Computed values

PtCu3 (Fm-3m); DFT (PBE); V/N 13.0 Å^3/atom
AuPt (R-3m); EAM (force field); elastic Debye temperature θ_D 201.7 K